DFT results

Task: estimate the WC result for a (110)-oriented cubic AlCo3 surface (No. 225) (4.0 Å thin film) (remark: doubtful: it includes the strain energy of another functional's geometry).
Answer: surface energy 2.71 J/m²

Q: What does PBEsol give for hexagonal Ga2Ni3Sc (No. 194)?
A: The bulk modulus is 150 GPa.

Q: What does PBEsol give for a (001)-oriented orthorhombic Y2LaMg2 surface (No. 63) (8.2 Å thin film)?
A: The work function is 3.42 eV.

Q: What does LDA give for a Ge_P center (next to 4 Al) in trigonal Al3In3P2As4 (No. 156) (substitution level 1/6) (remark: doubtful: it includes the strain energy of another functional's geometry)?
A: The substitution energy is 1.67 eV.

Q: What does r2SCAN+D4 give for monoclinic Cd2Mg2STe3 (No. 8)?
A: The electron effective mass is 0.18 electron masses.

Task: estimate the HSE06 result for a (110)-oriented monoclinic MnLiF4 surface (No. 14) (8.5 Å thin film).
Answer: mean distance to the nearest neighbour 1.843 Å, distance between the film's outermost nuclei 8.771 Å and shortest distance between two atoms 1.750 Å

Q: What does r2SCAN give for a (110)-oriented tetragonal Rh4NbHf5 surface (No. 123) (7.0 Å thin film)?
A: The surface energy is 1.87 J/m².

Task: estimate the PBEsol result for a (001)-oriented monoclinic SrN surface (No. 12) (13.3 Å thin film).
Answer: work function 1.74 eV

Task: estimate the PBEsol result for a (100)-oriented tetragonal Pt3CaSi surface (No. 107) (6.0 Å thin film).
Answer: work function 4.21 eV

Task: estimate the PET-MAD-S 1.6 (machine-learned potential) result for a (110)-oriented monoclinic Y4N2STe2 surface (No. 12) (11.1 Å thin film).
Answer: surface energy 0.78 J/m²

Task: estimate the HSE06 result for a V_Sn^{×} center (site 1 of 2) in trigonal Sn2TiPb3O9 (No. 156) (30-atom simulation cell, with respect to the elemental phases) (remark: doubtful: it includes the strain energy of another functional's geometry).
Answer: formation energy 10.63 eV

Task: estimate the PBEsol result for the (11-20) surface of CoNiCu2 (R-3m) (3.7 Å film).
Answer: magnetic moment 0.58 μB per atom

Q: What does optB86b-vdW give for the (10-10) surface of Y3NiZn2Al3 (P-62m) (18.0 Å film)?
A: The work function is 3.22 eV.

Q: What does PBEsol give for a (11-20)-oriented hexagonal Ni3Co surface (No. 187) (7.4 Å thin film)?
A: The computed band gap is 0.00 eV.

Task: estimate the r2SCAN+D4 result for a V_S^{×} center in monoclinic ZnNaSO4F (No. 15) (32-atom host supercell).
Answer: net spin moment of the cell 6 μB and largest spin moment on one atom 1.470 μB

Task: estimate the r2SCAN+SOC result for a (100)-oriented tetragonal Pd2BaSb2 surface (No. 129) (9.4 Å thin film).
Answer: density of states within about 0.2 eV of the Fermi level 0.512 states/eV per atom

Q: What does r2SCAN give for tetragonal ZrMgSb (No. 139)?
A: The formation energy is -0.59 eV per atom.

Task: estimate the v2-sregTM result for tetragonal Ag4Cu4Rh (No. 139).
Answer: density of states within about 0.4 eV of the Fermi level 0.447 states/eV per atom

Task: estimate the r2SCAN+SOC result for a Ta_Al^{×} center in tetragonal Al2ZnTa (No. 123) (32-atom simulation cell, with respect to the elemental phases).
Answer: formation energy 0.29 eV

Task: estimate the HSE06 result for a (100)-oriented tetragonal AlGaCu surface (No. 129) (10.2 Å thin film) (remark: doubtful: it includes the strain energy of another functional's geometry).
Answer: surface energy 1.13 J/m²

Task: estimate the MACE-MPA-0 (machine-learned potential) result for the (001) surface of HfB (Cmcm) (11.2 Å film).
Answer: surface energy 2.51 J/m²

Task: estimate the r2SCAN+rVV10 result for a V_Cd^{×} center in monoclinic Hg3Cd2Te5 (No. 8) (30-atom simulation cell, with respect to the elemental phases) (remark: doubtful).
Answer: formation energy 2.23 eV

Task: estimate the HSE12 result for the (100) surface of RaSr2F6 (I4/mmm) (8.4 Å film).
Answer: computed band gap 7.56 eV

Task: estimate the optB88-vdW result for a V_Ag^{×} center (next to 9 Ag and 5 Ti) in tetragonal Ag4Ti3 (No. 139) (35-atom cell, Ag-rich growth conditions) (remark: doubtful: it includes the strain energy of another functional's geometry).
Answer: formation energy 1.06 eV